Computed values

the aqueous cleavage of the Si-C bond of Si(OH)3-C(SiH3)3 (a cluster model of SiC or SiCO) by HF (3 further explicit waters, etchant at 1 mol/L, associative path) was studied in ωB97M-V/SMD//B3LYP-D4 (remark: this method missed its lab check; rough, as its top isn't a saddle), where its Gibbs free energy barrier at 25 °C (largest rise from the reactants or any preceding minimum) equals 108.6 kJ mol⁻¹, its log10 of the Eyring rate constant per bond (s⁻¹) at 25 °C and 1 M etchant equals -6.2 and its log_10 of the per-bond second-order Eyring rate constant (M⁻¹ s⁻¹) at 25 °C in the dilute limit equals -6.2.
Within r²SCAN-D4/SMD//B3LYP-D4, the breaking of the Si–H bond in SiF3-H by aqueous OH⁻ (3 added explicit waters, c(etchant) = 1 mol/L, associative path instead of the lowest path located) (remark: this method missed its lab check; rough, as a constrained structure stands in for a saddle) is found to have a Gibbs free energy barrier at 25 °C (largest rise from the reactants or any preceding minimum) of 77.8 kJ mol⁻¹.
Within PBE0-D3(BJ)/SMD//B3LYP-D4, the aqueous cleavage of the Si-O bond of Si(OH)-O at a corner of the cage Si4O6, whose other corners bear H (a cluster model of SiO2) by water (3 additional explicit water molecules, pure water, associative mechanism) (remark: this method missed its lab check) is found to have a Gibbs free energy barrier at 25 °C (largest rise from the reactants or any preceding minimum) of 58.3 kJ mol⁻¹ and a log10 of the Eyring rate constant per bond (s⁻¹) in pure water at 25 °C of 2.6.
Within ωB97M-V/C-PCM//B3LYP-D4, the aqueous cleavage of the Ge-Si bond of Ge(OSiH3)(SiH3)2-SiH3 (a cluster model of SiGe under its native oxide) by OH⁻ (3 further explicit waters, etchant at 1 mol/L, associative path) (remark: this method missed its lab check; rough, as its top isn't a saddle; ωB97M-V's barriers for Ge and SiGe are far above those from measured etch rates) is found to have a Gibbs free energy barrier at 25 °C (largest rise from the reactants or any preceding minimum) of 97.0 kJ mol⁻¹ and a log10 of the Eyring rate constant per bond (s⁻¹) at 25 °C and 1 M etchant of -4.2.
Within ωB97M-V/C-PCM//B3LYP-D4, Si(OSiH3)(OH)2–OSiH3 + H2O (aqueous Si–O cleavage assisted by H2SO4, SiO2 cluster model) (associative mechanism, 3 additional explicit waters, preformed etchant complex at 1 mol/L) (remark: this method missed its lab check) is found to have a Gibbs free energy barrier at 25 °C (largest rise from the reactants or any preceding minimum) of 72.2 kJ mol⁻¹ and a log10 of the Eyring rate constant per bond (s⁻¹) at 25 °C and 1 M preassociated etchant of 0.1.
Within ωB97M-V/C-PCM//B3LYP-D4, the reaction of the HF2⁻ anion with Si(OH)3–SnH3 (model compound for SiGeSn) that cleaves the Si–Sn linkage in water (3 extra explicit H2O, [etchant] = 1 M, associative pathway) (remark: this method missed its lab check) is found to have a Gibbs free energy barrier at 25 °C (largest rise from the reactants or any preceding minimum) of 43.8 kJ mol⁻¹ and a log10 of the Eyring rate constant per bond (s⁻¹) at 25 °C and 1 M etchant of 5.1.
Within PBE0-D3(BJ)/SMD//B3LYP-D4, the aqueous cleavage of the Si-N bond of Si(NH2)2-NH in the ring Si(NH2)2NH(SiH2NH)2 (a cluster model of silicon nitride) by F⁻ (3 extra explicit H2O, [etchant] = 1 M, associative pathway) (remark: this method missed its lab check; ωB97M-V's Si-N barriers are far below those from measured etch rates) is found to have a Gibbs free energy barrier at 25 °C (largest rise from the reactants or any preceding minimum) of 78.3 kJ mol⁻¹ and a log10 of the Eyring rate constant per bond (s⁻¹) at 25 °C and 1 M etchant of -0.9.
the aqueous cleavage of the Si-N bond of Si(NHSiH3)2F-NHSiH3 (a cluster model of silicon nitride) by HF with H3O⁺ (3 further explicit waters, etchant at 1 mol/L, its parts already together, associative path) was studied in ωB97M-V/SMD//B3LYP-D4 (remark: this method missed its lab check; ωB97M-V's Si-N barriers are far below those from measured etch rates), where its Gibbs free energy barrier at 25 °C (largest rise from the reactants or any preceding minimum) equals 36.3 kJ mol⁻¹ and its log10 of the Eyring rate constant per bond (s⁻¹) at 25 °C and 1 M preassociated etchant equals 6.4.
Within ωB97M-V/C-PCM//B3LYP-D4, the aqueous Ga–As oxidation reaction between H2O2 and the Ga(OH)2(H2O)–AsH2 molecular cluster model of GaAs (1 further explicit water, etchant at 1 mol/L, an alternative to the lowest path found, multistep oxidation) (remark: this method missed its lab check; rough, as a constrained structure stands in for a saddle; probably too high, as this functional overestimates saddles with a long O-O bond; the metal has fewer neighbors than in many solids, so may react far more easily than its film; the metal may hold too few waters; ωB97M-V's barriers on metals are below measured ones) is found to have a Gibbs free energy barrier at 25 °C (largest rise from the reactants or any preceding minimum) of 122.6 kJ mol⁻¹.
Within ωB97M-V/C-PCM//B3LYP-D4, the aqueous cleavage of the B-O bond of [B(OH)2F-OSiH3]⁻ (a cluster model of borosilicate glass) by OH⁻ (3 further explicit waters, etchant at 1 mol/L, dissociative path) (remark: this method missed its lab check; continuum solvation is poor at so high a charge) is found to have a Gibbs free energy barrier at 25 °C (largest rise from the reactants or any preceding minimum) of 74.0 kJ mol⁻¹ and a log10 of the Eyring rate constant per bond (s⁻¹) at 25 °C and 1 M etchant of -0.2.
borosilicate glass Si-O scission by HF2⁻ (aqueous, cluster model SiF3-OB(OH)2) (3 additional H2O treated explicitly, etchant at 1 mol dm⁻³, associative route as a second alternative to the lowest found) was studied in r²SCAN-D4/SMD//B3LYP-D4 (remark: this method missed its lab check; rough, as a constrained structure stands in for a saddle), where its Gibbs free energy barrier at 25 °C (largest rise from the reactants or any preceding minimum) equals 22.0 kJ mol⁻¹.
Within ωB97M-V/C-PCM//B3LYP-D4, In–O bond cleavage in the indium silicate cluster model [In(OH)3–OSi(OH)3]⁻ by aqueous HF (extra explicit waters: 3, etchant: 1 M, path: new group binds to the metal first) (remark: this method missed its lab check; the metal has fewer neighbors than in many solids, so may react far more easily than its film; the metal may hold too few waters; ωB97M-V's barriers on metals are below measured ones; forms with a further bridge, which can be much lower, were left out) is found to have a Gibbs free energy barrier at 25 °C (largest rise from the reactants or any preceding minimum) of 35.1 kJ mol⁻¹ and a log10 of the Eyring rate constant per bond (s⁻¹) at 25 °C and 1 M etchant of 6.7.